First-principles data

| crystal | case | method | remark | ¹⁷O quadrupole coupling constant (C_Q) [MHz] | asymmetry parameter of the nuclear quadrupole interaction |
|---|---|---|---|---|---|
| amorphous InGaZnO4 (cooled at 3 K/ps) | O atom (of a hydroxyl; neighbours Ga at 1.96 Å (which has 5 O), In at 2.40 Å (6 O), In at 2.53 Å (4 O), In at 2.57 Å (6 O); H at 1.026 Å; 1.03 Å from the defect) at interstitial H (charge -1; as a hydroxyl; nearest metals In at 2.3 Å, Ga at 2.5 Å, In at 2.5 Å, Ga at 2.8 Å and Zn at 3.0 Å) | r2SCAN meta-GGA | such values missed their lab check; a learned potential made the glass; metals trap two of the electrons, and in HSE06 such forms are almost never as stable as charge +1 | -3.69 | 0.51 |